D019 Fe3Ga [P63/mmc] was studied in r²SCAN, where its volumetric mass density equals 8.07 g cm⁻³, its decomposition energy ΔEd (compound minus competing phases) equals 38 meV per atom, its energy of cohesion equals 4.30 eV/atom and its D(EF) equals 0.49 per eV per atom.
Ca3Y2Si3O12 [I41/acd] was studied in r²SCAN, where its volumetric mass density equals 3.97 g cm⁻³, its decomposition energy ΔEd (compound minus competing phases) equals 52 meV per atom and its energy of cohesion equals 6.53 eV/atom.
Within r²SCAN, monoclinic La1 N5 Zr3 [C2/m] is found to have a volumetric mass density of 6.55 g cm⁻³, a decomposition energy ΔEd (compound minus competing phases) of 28 meV per atom and an energy of cohesion of 6.79 eV/atom.
Within DFT-LDA, cubic Al7 Pd16 Zr6 [Fm-3m] is found to have a volumetric mass density of 9.05 g cm⁻³, a decomposition energy ΔEd (compound minus competing phases) of -1 meV per atom and a D(EF) of 0.51 per eV per atom.